Simulation summary

a mean-field microkinetic model on r²SCAN+rVV10//rev-vdW-DF2 (worse than guessing on published processes) run on thermal ALD of Ir on Ir(111) from Ir(CH2CHCHCH2)Cp, then NH3, then H2, doses: 10 Pa for 2 s then 100 Pa for 10 s then 100 Pa for 10 s, with 5 s purges (remark: this model missed its lab check; the model has no sink for the precursor's carbon, so any that stays limits growth; no growth of Ir; that may be false, as this functional puts deposition too far uphill) finished: net Ir growth per cycle (100 °C) = 0.0080 atoms/nm²
a mean-field microkinetic model on rev-vdW-DF2 (worse than guessing on published processes) run on thermal ALD of IrSi on Si-terminated IrSi(011) (axes b < a < c) from Ir(acac)(CO)2, then SiHCl3, then H2, doses: 10 Pa for 2 s then 100 Pa for 10 s then 100 Pa for 10 s, with 5 s purges, acac: acetylacetonate (remark: this model missed its lab check; growth from the precursor alone may be false; the precursor already loosens a ligand as it lands; the model has no sink for the precursor's carbon, so any that stays limits growth; saturation is unsure, as dense layers rebuild the surface; self-limited growth, off the film's composition) finished: net Ir growth per cycle (300 °C) = 5.8 atoms/nm², net Si growth per cycle (300 °C) = 1.5 atoms/nm²